First-principles data

When TiCoCuSn (F-43m) is calculated with r2SCAN meta-GGA, the calculated energy gap between occupied and unoccupied states is 0.110 eV.

We ran DFT (PBEsol) on Pt substituting for Cd in zinc-blende CdS (F-43m) (1 in 16) and found that its calculated energy gap between occupied and unoccupied states is 0.000 eV.